Calculated properties

Ca6HfSe2S6 [No. 225]
functional: DD-RSH-CAM
calculated energy band gap: 3.95 eV

TaPd6In [P4/mmm]
functional: HISS
calculated energy band gap: 0.00 eV